Calculations on F_O in amorphous In-Ga-Zn-O (In:Ga:Zn = 1:3:2) (at an O site originally bonded to Ga at 1.82 Å, Ga at 1.83 Å, Zn at 1.99 Å, Fermi level at the conduction band minimum, against ½F2 and ½O2) with HSE06 (remark: a learned potential made the glass; not checked against measurements; one site in one model) yield a defect formation energy, q = +1 of 0.07 eV.
With r2SCAN-D4//ωB97X-D3(BJ), we obtain for the gas-phase dissociative electron attachment e⁻ + GaMe(vinyl) → GaMe + C2H3⁻ (remark: not checked against measurements) a thermodynamic threshold (T = 0 K) of 1.30 eV.
Calculations on the gas-phase oxidative addition Mo(CH2CHCH2)Cp(CO) + H2 → MoH2(CH2CHCH2)Cp(CO) with transition-state theory with Eckart tunneling on PW6B95-D3(BJ)//ωB97X-D3(BJ) (remark: the same calculation in ωB97M-V missed its lab check on rates; in ωB97M-V at 300 °C it's limited by collisions, so only an upper bound; overstated, as the saddle lies below the reactants; may be far slower at low pressure) yield a log10(k<sub>∞</sub>/cm³ molecule⁻¹ s⁻¹) at 100 °C of -8.8, a log10(k<sub>∞</sub>/cm³ molecule⁻¹ s⁻¹) at 200 °C of -8.8, a log10(k<sub>∞</sub>/cm³ molecule⁻¹ s⁻¹) at 300 °C of -8.7 and a log10(k<sub>∞</sub>/cm³ molecule⁻¹ s⁻¹) at 400 °C of -8.7.
Calculations on HfCp(NMe2)3 adsorbed on fluorinated monoclinic HfO2(-111), with 18.3 F per nm² (coverage 0.76 per nm², intact) with r2SCAN+rVV10 (remark: the surface is metastable, as it has a lower form; a bond of the surface opens) yield a Q<sub>Bader</sub>(adsorbate), net of 0.32 e and a ΔE<sub>vac</sub> on adsorption of -2.06 eV.
Calculations on the band of the Si-H stretch of SiH bonded to two Cl and O (one mode per cell) at the reacting site before the step O-SiHCl2* + H2O → O-SiHCl(OH)* + HCl (earlier: SiHCl3 binds at O-H and loses Cl as HCl) on amorphous SiO2 with 4.1 OH per nm² (1.5 nm² cell) with r2SCAN+rVV10 (remark: such values missed their lab check in r2SCAN+rVV10; one small patch, and a learned potential made the glass) yield a harmonic wavenumber of 2324 cm-1, an anharmonic frequency (Morse estimate) of 2248 cm-1 and a vibrational wavenumber in the harmonic approximation with hydrogen exchanged for deuterium of 1674 cm-1.
Calculations on a bilayer of α-In2Se3-type In2S3 (fourfold side down) sliding from AbBcA BcCaB to AbBcA CaAbC stacking (sites lettered from the bottom, anions in capitals) with r2SCAN+rVV10 (remark: not checked against measurements; rough, as the gap is nearly or fully closed; a layer's own planes slip at some shifts, so it may keep its form only by symmetry; a change to the β form may be easier than sliding) yield a sliding barrier (out of AbBcA CaAbC stacking) of 22.60 meV per unit cell, a sliding barrier per area (out of AbBcA CaAbC stacking) of 1.745 meV/Å² and a sliding barrier (out of AbBcA BcCaB stacking) of 18.51 meV per unit cell.
With ωB97X-D3(BJ), we obtain for gaseous InCl(AsH3) (name: (arsine)chloroindium) a Hirshfeld charge on In of 0.29 e, a Hirshfeld charge on Cl of -0.37 e and a Hirshfeld charge on the arsine ligand of 0.08 e.
Calculations on gaseous YCl3(OMe2)⁺ (doublet, cation of: trichloro(dimethyl ether)yttrium) with ωB97X-D3(BJ) yield a highest chlorine atomic spin population (Hirshfeld) of 0.50 and a Hirshfeld spin population on the dimethyl ether ligand of 0.00.